Computed values

Crystal  System  Functional  Remark  Result
non-crystalline In–Ga–Zn oxide with [In]:[Ga]:[Zn] = 2:1:3  Zn atom (bonded to 4 O; 3.78 Å from the defect) at an O vacancy holding one H (charge -1; as H on metal; the missing O was bonded to 2 In, 1 Ga and 1 Zn; nearest metals In at 2.0 Å, In at 2.2 Å, Zn at 2.5 Å, Ga at 3.0 Å and Zn at 3.1 Å)  r2SCAN  not checked against measurements; a learned potential made the glass; metals trap two of the electrons, and in HSE06 such forms are almost never as stable as charge +1; without the cell's charged background, about 0.2 eV higher per unit of positive charge; with the core hole its sign may differ  Zn 1s XPS binding energy shift (initial-state approximation) referenced to the mean of all Zn sites in the defect-free film -0.65 eV; initial-state Zn 1s core-level binding energy shift relative to the same atom in the defect-free structure -0.34 eV
gallium zinc oxide (amorphous, 1 Ga per 2 Zn)  Zn atom (bonded to 4 O; 2.74 Å from the defect) at interstitial H (charge -1; as H on metal; nearest metals Zn at 1.6 Å, Zn at 2.0 Å, Zn at 2.7 Å, Zn at 2.9 Å and Zn at 3.0 Å)  r2SCAN  not checked against measurements; a learned potential made the glass; usually not the lowest form at this charge; includes a lasting rearrangement of the glass; without the cell's charged background, about 0.2 eV higher per unit of positive charge; with the core hole its sign may differ  Zn 1s XPS binding energy shift (initial-state approximation) referenced to the mean of all Zn sites in the defect-free film 0.20 eV; initial-state Zn 1s core-level binding energy shift relative to the same atom in the defect-free structure 0.28 eV
gallium zinc oxide (amorphous, 1 Ga per 1 Zn)  Zn atom (bonded to 4 O and 1 H; to 4 O without the defect; 2.09 Å from the defect) at interstitial H (charge -1; as H on metal; nearest metals Ga at 1.6 Å, Zn at 2.1 Å, Ga at 2.9 Å, Zn at 3.0 Å and Zn at 3.3 Å)  r2SCAN  not checked against measurements; a learned potential made the glass; usually not the lowest form at this charge; without the cell's charged background, about 0.2 eV higher per unit of positive charge; with the core hole its sign may differ  Zn 1s XPS binding energy shift (initial-state approximation) referenced to the mean of all Zn sites in the defect-free film 0.34 eV; initial-state Zn 1s core-level binding energy shift relative to the same atom in the defect-free structure -0.15 eV
gallium zinc oxide (amorphous, 1 Ga per 5 Zn)  Zn atom (neighbours O at 1.89, 1.92, 1.97 and 2.03 Å; nearest metal Zn at 2.81 Å), defect-free, quenched sample 3  r2SCAN  not checked against measurements; a learned potential made the glass  Zn 1s XPS binding energy shift (initial-state approximation) referenced to the mean of all Zn sites in the defect-free film -0.69 eV
non-crystalline In–Ga–Zn oxide with [In]:[Ga]:[Zn] = 3:1:1  Zn atom (bonded to 4 O; 3.62 Å from the defect) at an O vacancy holding one H (charge +1; as H on metal; the missing O was bonded to 3 In and 1 Zn; nearest metals In at 2.1 Å, In at 2.2 Å, Zn at 2.6 Å, In at 2.7 Å and Zn at 2.9 Å)  r2SCAN  not checked against measurements; a learned potential made the glass; without the cell's charged background, about 0.2 eV higher per unit of positive charge; with the core hole its sign may differ  Zn 1s XPS binding energy shift (initial-state approximation) referenced to the mean of all Zn sites in the defect-free film -0.05 eV; initial-state Zn 1s core-level binding energy shift relative to the same atom in the defect-free structure -0.06 eV
indium zinc oxide (amorphous, 1 In per 5 Zn)  Zn atom (bonded to 4 O; 3.43 Å from the defect) at an O vacancy holding two H (charge +2; as one H on metal and a hydroxyl; the missing O was bonded to 4 Zn; nearest metals Zn at 1.7 Å, Zn at 2.0 Å, Zn at 2.2 Å, Zn at 2.6 Å and In at 3.1 Å)  r2SCAN  not checked against measurements; a learned potential made the glass; includes a lasting rearrangement of the glass; without the cell's charged background, about 0.2 eV higher per unit of positive charge; with the core hole its sign may differ  Zn 1s XPS binding energy shift (initial-state approximation) referenced to the mean of all Zn sites in the defect-free film 0.18 eV; initial-state Zn 1s core-level binding energy shift relative to the same atom in the defect-free structure -0.15 eV
melt-quenched amorphous InGaZnO$_4$ (quench rate 270 K/ps)  Zn atom (bonded to 4 O; 3.91 Å from the defect) at an O vacancy holding one H (charge -1; as H on metal; the missing O was bonded to 1 In, 1 Ga and 2 Zn; nearest metals Ga at 1.7 Å, Zn at 1.9 Å, In at 2.1 Å, Zn at 2.2 Å and Zn at 3.4 Å)  r2SCAN  not checked against measurements; a learned potential made the glass; metals trap two of the electrons, and in HSE06 such forms are almost never as stable as charge +1; without the cell's charged background, about 0.2 eV higher per unit of positive charge; with the core hole its sign may differ  Zn 1s XPS binding energy shift (initial-state approximation) referenced to the mean of all Zn sites in the defect-free film 0.55 eV; initial-state Zn 1s core-level binding energy shift relative to the same atom in the defect-free structure 0.05 eV
indium zinc oxide (amorphous, 1 In per 2 Zn)  Zn atom (bonded to 4 O; 2.46 Å from the defect) at interstitial H (charge +1; as a hydroxyl; nearest metals Zn at 2.5 Å, Zn at 2.5 Å, Zn at 2.7 Å, Zn at 2.7 Å and In at 2.8 Å)  r2SCAN  not checked against measurements; a learned potential made the glass; without the cell's charged background, about 0.2 eV higher per unit of positive charge; with the core hole its sign may differ  Zn 1s XPS binding energy shift (initial-state approximation) referenced to the mean of all Zn sites in the defect-free film 0.28 eV; initial-state Zn 1s core-level binding energy shift relative to the same atom in the defect-free structure 0.24 eV